We ran r2SCAN, from the optical spectrum on rhombohedral niobium molybdenum aluminum silicide Nb3Mo3AlSi (R3, No. 146) and found that its Drude plasma energy ħω_p is 2.43 eV. We ran r2SCAN, from the optical spectrum on MgSc3CrZr3N8 (P2/m) and found that its Drude plasma energy ħω_p is 2.95 eV. We ran r2SCAN, from the optical spectrum on rhombohedral Hf2Ca2ON3 (R-3m, No. 166) and found that its Drude plasma energy ħω_p is 4.18 eV. When cubic SnBa2SbO6 (Fm-3m, No. 225) is calculated with r2SCAN, from the optical spectrum, the Drude plasma energy ħω_p is 3.66 eV. When cubic aluminum chromium zirconium nitride Al3CrZr24N32 (Pm-3m, No. 221) (wavelength: 555, thickness: 200) is calculated with r2SCAN, from the optical spectrum, the Drude plasma energy ħω_p is 4.97 eV. We ran r2SCAN+rVV10, from the optical spectrum on tetragonal Sr2GeMoO6 (P4/mmm, No. 123) (wavelength: 633, thickness: 10) and found that its Drude plasma energy ħω_p is 2.35 eV. We ran r2SCAN+rVV10, from the optical spectrum on trigonal Y2SeI2 (P-3m1, No. 164) and found that its Drude plasma energy ħω_p is 2.04 eV. When tetragonal intermetallic VRu2Rh8Ir (P4/mmm, No. 123) is calculated with r2SCAN, from the optical spectrum, the Drude plasma energy ħω_p is 6.09 eV.